Computed values

rev-vdW-DF2 predicts that Ge on the In site (site 1 of 2) in Pd3InAs [#1] (substituted fraction x = 1/6) has an electronic DOS in a window of about ±0.4 eV centered on the Fermi energy of 0.390 states/eV per atom.
DFT-HSE06 predicts that a neutral N vacancy (site 1 of 2) in Hf4CN3 [#123] (32-site supercell) has an electronic DOS in a window of about ±0.4 eV centered on the Fermi energy of 0.260 states/eV per atom.
DFT-r2SCAN predicts that the (100) surface of MoCo2Ni [I-4m2] (7.1 Å film) has an electronic DOS in a window of about ±0.2 eV centered on the Fermi energy of 0.816 states/eV per atom, a spin polarization near the Fermi level of 10.29 % and a maximum local spin moment of 1.939 Bohr magnetons.
DFT-HSE06 gives a neutral La vacancy in LaAuOS [#67] (relative to the pure elements, supercell of 32 atoms) (remark: doubtful: it includes the strain energy of another functional's geometry) a formation energy of 11.50 eV.